Calculated properties

GW (G₀W₀@PBEsol) predicts that Al₂PBr (R3m, #160) has a calculated E_gap of 1.06 eV.